Ba3SiO5 (tribarium silicate) (I4/mcm, tetragonal) was studied in DFT-HSE06, where its theoretical band gap equals 5.04 eV.

Within r2SCAN+U, TiF3 (titanium(III) fluoride) (C2/c, monoclinic) is found to have a theoretical min. direct gap of 1.50 eV.

Pd4Ag5 (I4/mmm, tetragonal) was studied in DFT-r2SCAN, where its density equals 11.04 g/cm3, its energy relative to competing phases equals 5 meV atom⁻¹, its cohesive energy per atom equals 3.49 eV/atom and its electronic density of states at the Fermi level N(E_F) equals 0.29 per eV per atom.

Ca2MnF6 (P42/mnm, tetragonal) was studied in r2SCAN+U+rVV10 (remark: the magnetic order is undecided), where its total magnetic moment per atom equals 0.56 μB/atom.

Within DFT-r2SCAN, In4As3P (P-43m) is found to have a density of 5.34 g/cm3, an energy relative to competing phases of 4 meV atom⁻¹ and a cohesive energy per atom of 3.08 eV/atom.

Rh2CdSi (P4/mmm) was studied in DFT-r2SCAN, where its ΔE_f equals -0.64 eV/atom.

VCr3Ga2C2 (P3m1, trigonal) was studied in DFT-r2SCAN, where its Wulff shape elongation equals 1.38, its flatness of the minimum-surface-energy crystal shape equals 1, its surface area fraction of the dominant form on the equilibrium crystal shape equals 40 %, its area-weighted mean surface energy from the Wulff construction equals 2.02 J m-2, its formation energy ΔE_f for a 5 nm crystallite equals -0.026 eV/atom and its Wulff shape sphericity Ψ equals 0.93.

The (010) surface plane of HoNiGa2 (Cmcm, orthorhombic) (non-spin-polarized) was studied in DFT-r2SCAN, where its surface energy per unit area equals 1.34 J m-2.

La2Pd2Ga (Immm, orthorhombic) was studied in DFT-r2SCAN, where its density equals 8.11 g/cm3, its energy relative to competing phases equals 25 meV atom⁻¹, its cohesive energy per atom equals 4.63 eV/atom and its electronic density of states at the Fermi level N(E_F) equals 0.67 per eV per atom.

Within DFT-r2SCAN, TaS5 (P21/m, monoclinic) is found to have a ΔE_f of -0.53 eV/atom.

Within DFT-r2SCAN, the (10-17) surface plane of Sr4CaO5 (R-3m, rhombohedral) is found to have a surface energy per unit area of 0.83 J m-2.

Y8N7 (Fm-3m, cubic) was studied in DFT-r2SCAN, where its density equals 5.69 g/cm3, its energy relative to competing phases equals 20 meV atom⁻¹, its cohesive energy per atom equals 6.25 eV/atom and its electronic density of states at the Fermi level N(E_F) equals 0.16 per eV per atom.

The (01-12) surface of MnZrO3 (R3c) was studied in r2SCAN+U (remark: may be polar), where its surface energy per unit area equals 1.49 J m-2.

dolomite-type MnSn(BO3)2 was studied in r2SCAN+U, where its ΔE_f equals -2.38 eV/atom.

Cu2NiF9 (P321, trigonal) was studied in DFT-r2SCAN (remark: the magnetic order is undecided), where its largest atom-resolved magnetic moment equals 2.08 μB, its magnetisation μ_0M equals 0.00 T and its FM stabilisation energy against the most favourable competing order equals -166 meV per magnetic atom.

The (10-12) surface plane of Fe3Al2Ge (P-3m1, trigonal) (non-spin-polarized) was studied in r2SCAN+rVV10, where its workfunction equals 4.81 eV.